DFT results

| formula | system | functional | remark | initial-state adsorption energy E_ad (negative for binding) [eV] | ΔE_rxn with reactants and products at infinite separation [eV] | reaction energy ΔE_r (free reactants to adsorbed products, desorption excluded) [eV] |
|---|---|---|---|---|---|---|
| α-quartz SiO2(0001) with 9.7 geminal silanols per nm² | etch step (*O)Si(OH)3 + H2O(g) → *OH + Si(OH)4(g) (H2O breaking the last Si-O back bond; once the site has reacted with 1 H2O), 1.44 nm² cell | HSE06-D3(BJ)//r²SCAN+rVV10 with a ωB97M-V cluster correction | not checked against measurements | -0.64 | 1.11 | -0.33 |